Computed values

* strontium zinc bismuth fluoride (SrZnBiF) (P4/nmm), point defect Ge_{Bi}, 1 out of 8: r²SCAN a 4.315 Å, lattice parameter c 9.613 Å, avg. dopant–NN distance (4 neighbors) 2.543 Å, volume change per atom -1.740 %
* AgSO4 (P-1), P substituting for S, 1 in 6: r²SCAN a 4.721 Å, b 4.762 Å, lattice parameter c 8.105 Å, avg. dopant–NN distance (4 neighbors) 1.541 Å, volume change per atom -0.108 %
* YSi2 (P6/mmm): r²SCAN a 4.081 Å, lattice parameter c 3.984 Å [observed: a = 3.85, c = 4.14 Å (AlB2 type)]
* InGaZnO4 (R3m), Sr substituting for In, 1 in 4: r²SCAN a 3.399 Å, lattice parameter c 25.32 Å, avg. dopant–NN distance (6 neighbors) 2.429 Å, volume change per atom 2.900 %
* intermetallic MnPt6Ni5 (P2/m): GGA-PBEsol a 4.488 Å, b 5.370 Å, lattice parameter c 6.461 Å, crystal density 16.22 g/cc, mean distance to the closest neighbouring atom 2.607 Å, lattice parameter β (conventional cell) 92.88 degrees
* L12 YPd3 (Pm-3m): r²SCAN a 4.095 Å [observed: a = 4.076 Å (ordered Cu3Au type)]
* Zr3Ti3Ge2P (P-62m): r²SCAN a 6.976 Å, lattice parameter c 3.742 Å
* scandium aluminum nitride (Sc5Al3N8) (P2/m), point defect C_{N} (site 2 of 4), 1 out of 16: r²SCAN a 6.147 Å, b 3.085 Å, lattice parameter c 8.723 Å, avg. dopant–NN distance (6 neighbors) 2.206 Å, volume change per atom 0.836 %
* tin germanide (Sn3Ge11) (R3m), point defect In_{Sn} (site 2 of 3), 1 out of 9: r²SCAN a 4.146 Å, lattice parameter c 71.63 Å, avg. dopant–NN distance (4 neighbors) 2.589 Å, volume change per atom -0.143 %
* intermetallic RhPt4 (I4/m): r²SCAN a 6.199 Å, lattice parameter c 3.910 Å, crystal density 19.52 g/cc, mean distance to the closest neighbouring atom 2.760 Å, mean interatomic distance between rhodium and its 12 nearest neighbouring atoms 2.766 Å
* indium gallium phosphide (InGa5P6) (Pmm2): HSE a 3.911 Å, b 11.76 Å, lattice parameter c 5.535 Å
* langasite-type Ba3Ga3Si2NbO14, point defect La_{Ba}, 1 out of 6: r²SCAN a 8.462 Å, lattice parameter c 5.232 Å, avg. dopant–NN distance (8 neighbors) 2.600 Å, volume change per atom -1.490 %
* scandium arsenide (ScAs) (P63/mmc): r²SCAN a 3.866 Å, lattice parameter c 12.93 Å
* cadmium tin sulfide (CdSnS2) (P63mc): HSE a 4.040 Å, lattice parameter c 15.12 Å, crystal density 4.588 g/cc, mean distance to the closest neighbouring atom 2.593 Å, shortest interatomic distance d_min 2.522 Å
* intermetallic Hf5Fe4Al (P4/mmm), point defect Ti_{Hf} (site 1 of 3), 1 out of 20: GGA-PBEsol a 3.098 Å, lattice parameter c 16.12 Å, avg. dopant–NN distance (8 neighbors) 2.639 Å, volume change per atom -0.772 %
* GeSbTe3 (R3m): r²SCAN+rVV10 a 4.097 Å, lattice parameter c 31.08 Å, crystal density 6.365 g/cc, mean distance to the closest neighbouring atom 2.925 Å, mean interlayer distance 10.36 Å
* CuBS2 (I-42d), point defect Fe_{B}, 1 out of 8: r²SCAN a 5.013 Å, lattice parameter c 9.270 Å, avg. dopant–NN distance (4 neighbors) 2.229 Å, volume change per atom 3.539 %
* Ga2AlN2As (Imm2), In substituting for Al, 1 in 5: r²SCAN a 3.479 Å, b 3.472 Å, lattice parameter c 14.54 Å, avg. dopant–NN distance (2 neighbors) 2.239 Å, volume change per atom 2.070 %
* Sr2CdAsSb (Cmc21), point defect Se_{Sb}, 1 out of 6: r²SCAN a 4.608 Å, b 17.11 Å, lattice parameter c 7.971 Å, avg. dopant–NN distance (8 neighbors) 3.288 Å, volume change per atom -0.404 %
* Li2TaNbO6 (Pmm2), S substituting for O (next to 1 Nb), 1 in 18: GGA-PBEsol a 3.853 Å, b 7.747 Å, lattice parameter c 4.284 Å, average nearest-neighbor distance at the doped site 2.258 Å, volume change per atom 3.541 %
* intermetallic Ti4RuNi3 (P4/mmm), point defect Mo_{Ru}, 1 out of 4: r²SCAN a 4.275 Å, lattice parameter c 5.995 Å, avg. dopant–NN distance (8 neighbors) 2.624 Å, volume change per atom 0.458 %
* Sr2SiO4 (Fddd), point defect Ga_{Si}, 1 out of 6: r²SCAN a 6.468 Å, b 10.25 Å, lattice parameter c 12.96 Å, avg. dopant–NN distance (4 neighbors) 1.844 Å, volume change per atom 1.642 %
* Cs3PoSe (P-6), point defect Sb_{Po} (site 2 of 2), 1 out of 6: r²SCAN (remark: doubtful: the cell may not be fully relaxed) a 9.854 Å, lattice parameter c 6.050 Å
* lithium aluminum hydride (LiAlH4) (I41/a): HSE a 4.552 Å, lattice parameter c 10.20 Å, crystal density 1.193 g/cc, mean distance to the closest neighbouring atom 1.706 Å, shortest interatomic distance d_min 1.638 Å [observed: LiAlH4 (phase not stated): density 0.917 g/cm³ (298 K, monoclinic)]
* B8PAs6Sb (Cm): r²SCAN a 14.85 Å, b 3.402 Å, lattice parameter c 11.28 Å
* intermetallic Pt5Zn3 (Cmmm), point defect Hg_{Zn} (next to 8 Pt and 4 Zn), 16.7% Hg-doped: r²SCAN a 7.564 Å, b 7.926 Å, lattice parameter c 3.996 Å, avg. dopant–NN distance (12 neighbors) 2.819 Å, volume change per atom 3.152 %
* vanadium cobalt silicide (VCo2Si3) (R3m), point defect Fe_{Co} (next to 5 Si and 3 V), 1 out of 8: r²SCAN a 3.737 Å, lattice parameter c 19.16 Å, avg. dopant–NN distance (8 neighbors) 2.305 Å, volume change per atom 0.187 %
* Al5P2Sb3 (I-4m2), O substituting for P, 1 in 10: r²SCAN a 4.158 Å, lattice parameter c 29.18 Å, avg. dopant–NN distance (4 neighbors) 2.299 Å, volume change per atom -1.397 %
* SrCo2GeP (I4mm), point defect Zn_{Ge}, 1 out of 5: r²SCAN a 3.810 Å, lattice parameter c 11.67 Å, avg. dopant–NN distance (4 neighbors) 2.386 Å, volume change per atom -1.201 %
* Sc3AsTe3 (P21/m), point defect Se_{As}, 1 out of 4: r²SCAN a 8.195 Å, b 4.039 Å, lattice parameter c 11.46 Å, avg. dopant–NN distance (6 neighbors) 2.844 Å, volume change per atom 0.075 %
* NaCl-type PuBi, point defect W_{Pu}, 1 out of 16: GGA-PBEsol a 6.263 Å, avg. dopant–NN distance (6 neighbors) 2.935 Å, volume change per atom -1.905 %
* intermetallic AuAgSn4 (C2/m): r²SCAN a 6.766 Å, b 6.692 Å, lattice parameter c 6.752 Å